First-principles data

| compound | case | functional | remark | result |
|---|---|---|---|---|
| clean Si(001)-2x1 with its in-plane lattice constant changed by −3.0% | reaction C (adatom) + Si (top layer) → C (top layer) + Si (adatom) (an adatom's exchange into the top layer), A = 2.22 nm² per surface cell | HSE06-D3(BJ)//r2SCAN+rVV10 | not checked against measurements | forward reaction barrier, Ea,fwd 1.09 eV; reverse activation energy 1.70 eV |
| otherwise clean silicon (001)-(2×1) surface whose top atomic layer is germanium | reaction In(CH3)2* → InCH3* + CH3* (decomposition of an adsorbed fragment; the group's CH3 moves to a surface Ge atom that is three or more bonds from its site, and its In atom bonds to a surface Ge atom that is two bonds from its site) at the two atoms of one dimer (Ge-In(CH3)2 and Ge-CH3), A = 2.36 nm² per surface cell | HSE06-D3(BJ)//r2SCAN+rVV10 | r2SCAN+rVV10 missed its lab check on barriers; a state with two lone dangling bonds may have a lower, spin-polarized form | forward reaction barrier, Ea,fwd 0.16 eV |